r2SCAN+rVV10 predicts that V<sub>2</sub>B<sub>3</sub>(010) on a FeCo(110) substrate has a work of separation of 4.65 J/m^2, a closest atomic contact across the interface of 2.29 Å and a ΔΦ (film relative to the substrate) of -0.738 eV.
r2SCAN+rVV10 gives cadmium telluride (110) on a magnesium stannide (110) substrate a work of separation of 1.06 J/m^2, a closest atomic contact across the interface of 2.80 Å and an interface dipole Δ of 0.160 eV.
r2SCAN+rVV10 gives gadolinium aluminate (100) on a cubic germanium telluride (110) substrate a work of separation of 0.523 J/m^2, a closest atomic contact across the interface of 1.97 Å and an interface dipole Δ of -0.921 eV.
r2SCAN+rVV10 predicts that zinc germanium arsenide (101) on a titanium dioxide (110) [P4<sub>2</sub>/mnm] substrate has a work of separation of 0.427 J/m^2, a closest atomic contact across the interface of 2.07 Å and an interface dipole Δ of -0.159 eV.
r2SCAN+rVV10 gives CoPt(100) on a copper(100) substrate a work of separation of 3.68 J/m^2, a closest atomic contact across the interface of 2.36 Å and a ΔΦ (film relative to the substrate) of 0.112 eV.
r2SCAN+rVV10 predicts that aluminum arsenide (110) on a tetragonal germanium dioxide (110) substrate has a work of separation of 0.847 J/m^2, a closest atomic contact across the interface of 1.82 Å and an interface dipole Δ of -1.55 eV.
r2SCAN+rVV10 gives praseodymium oxytelluride (103) on a zinc telluride (110) substrate a work of separation of 0.608 J/m^2, a closest atomic contact across the interface of 2.00 Å and an interface dipole Δ of -1.34 eV.
r2SCAN+rVV10 gives Cu<sub>3</sub>Au(111) on a CoPt(101) substrate a work of separation of 3.65 J/m^2, a closest atomic contact across the interface of 2.60 Å and a ΔΦ (film relative to the substrate) of -0.156 eV.
r2SCAN+rVV10 gives I-42d AgInSe2(101) on Pn-3m Cu2O(110), fit 2 a work of separation of 0.943 J/m^2, a closest atomic contact across the interface of 2.22 Å and an interface dipole Δ of 0.178 eV.
r2SCAN+rVV10 gives P63/mmc Ti(0001) on Ibam SiS2(100), fit 3 (remark: this method failed a lab check: work of separation) a work of separation of 2.74 J/m^2.
r2SCAN+rVV10 predicts that Ta<sub>3</sub>Al<sub>2</sub>C(100) on a bismuth iridate (100) substrate has a work of separation of 5.50 J/m^2, a closest atomic contact across the interface of 1.76 Å and a ΔΦ (film relative to the substrate) of -0.265 eV.
r2SCAN+rVV10 gives Fm-3m Pt(111) on I-42d CuPN2(110) (remark: this method failed a lab check: work of separation) a work of separation of 2.58 J/m^2.
r2SCAN+rVV10 gives I41/amd Sn(110) on I4/mcm Zr2Ni(211), fit 3 a work of separation of 3.15 J/m^2, a closest atomic contact across the interface of 2.54 Å and a ΔΦ (film relative to the substrate) of 0.443 eV.
r2SCAN+rVV10 predicts that AlTi<sub>4</sub>N<sub>3</sub>(0001) on a zinc orthostannate (101) [spinel (111)] substrate (remark: this method failed a lab check: work of separation) has a work of separation of 2.79 J/m^2.
r2SCAN+rVV10 predicts that beryllium aluminate (010) on a sodium iodide (100) substrate has a work of separation of 0.662 J/m^2, a closest atomic contact across the interface of 2.34 Å and an interface dipole Δ of 0.112 eV.
r2SCAN+rVV10 gives scandium diboride (11-20) on an Ag<sub>2</sub>BaGeS<sub>4</sub>(100) substrate (remark: this method failed a lab check: work of separation) a work of separation of 1.68 J/m^2.
r2SCAN+rVV10 gives V<sub>3</sub>Sb(110) on a NbAu<sub>2</sub>(10-11) substrate a work of separation of 4.44 J/m^2, a closest atomic contact across the interface of 2.41 Å and a ΔΦ (film relative to the substrate) of -0.980 eV.
r2SCAN+rVV10 predicts that Fm-3m Ca(111) on P63/mmc ScAl3C3(0001) (remark: this method failed a lab check: work of separation) has a work of separation of 1.75 J/m^2.
r2SCAN+rVV10 predicts that copper(110) on an AlGaN<sub>2</sub>(100) [wurtzite (11-20)] substrate, lattice match 3 (remark: this method failed a lab check: work of separation) has a work of separation of 1.90 J/m^2.
r2SCAN+rVV10 gives copper(111) on an antimony(0001) substrate a work of separation of 1.41 J/m^2, a closest atomic contact across the interface of 2.67 Å and a ΔΦ (film relative to the substrate) of 0.712 eV.
r2SCAN+rVV10 gives platinum(110) on a copper indium sulfide (110) substrate (remark: this method failed a lab check: work of separation) a work of separation of 2.35 J/m^2.
r2SCAN+rVV10 predicts that lead iodide (0001) [4H polytype] on a germanium(110) substrate, lattice match 2 has a work of separation of 0.210 J/m^2, a closest atomic contact across the interface of 3.73 Å and an interface dipole Δ of -0.248 eV.
r2SCAN+rVV10 gives P21/m NbSe3(001) on I-42d SiO2(001) (remark: this method failed a lab check: work of separation) a work of separation of 0.944 J/m^2.
r2SCAN+rVV10 gives titanium(10-11) on an iridium oxide (101) substrate a work of separation of 6.43 J/m^2, a closest atomic contact across the interface of 1.89 Å and a ΔΦ (film relative to the substrate) of -1.53 eV.
r2SCAN+rVV10 gives P63/mcm Ti5Si3(10-10) on I4/mmm TiGa3(112) a work of separation of 3.43 J/m^2, a closest atomic contact across the interface of 2.56 Å and a ΔΦ (film relative to the substrate) of -0.396 eV.
r2SCAN+rVV10 predicts that cadmium(0001) on a copper gallium telluride (103) substrate (remark: this method failed a lab check: work of separation) has a work of separation of 0.728 J/m^2.
r2SCAN+rVV10 gives ZrPtGe(001) on a bcc tungsten(111) substrate a work of separation of 4.42 J/m^2, a closest atomic contact across the interface of 2.51 Å and a ΔΦ (film relative to the substrate) of 0.470 eV.
r2SCAN+rVV10 predicts that P-6m2 TaN(10-11) on R-3m Bi2Te3(0001) (remark: this method failed a lab check: work of separation) has a work of separation of 2.08 J/m^2.
r2SCAN+rVV10 predicts that Immm Na2PtO2(011) on Fm-3m CaF2(110), fit 2 has a work of separation of 1.16 J/m^2, a closest atomic contact across the interface of 2.23 Å and an interface dipole Δ of -0.831 eV.
r2SCAN+rVV10 predicts that tin selenide (100) [Pnma] on a titanium dioxide (100) [P4<sub>2</sub>/mnm] substrate has a work of separation of 0.337 J/m^2, a closest atomic contact across the interface of 2.61 Å and an interface dipole Δ of -0.835 eV.
r2SCAN+rVV10 gives CaMg<sub>2</sub>Bi<sub>2</sub>(10-11) on a potassium selenide (110) substrate, lattice match 2 a work of separation of 0.666 J/m^2, a closest atomic contact across the interface of 2.50 Å and an interface dipole Δ of 1.10 eV.
r2SCAN+rVV10 gives zirconium ditelluride (0001) on a molybdenum disilicide (110) substrate a work of separation of 0.908 J/m^2, a closest atomic contact across the interface of 2.74 Å and a ΔΦ (film relative to the substrate) of 0.807 eV.